Within r2SCAN+rVV10, CO adsorbed on fluorinated bixbyite Y2O3(111) with 3.1 bridging F per nm² (molecular adsorption, coverage 0.52 nm⁻²) is found to have a d_min(C_ads-Y_surf) of 2.75 angstrom and a largest change in C-O bond length on adsorption of -0.003 angstrom.